Simulation summary

According to r2SCAN meta-GGA, UReB3 (P63/mmc, hexagonal) has an average interband dielectric loss factor ε″ over the 800–2500 nm band of 36.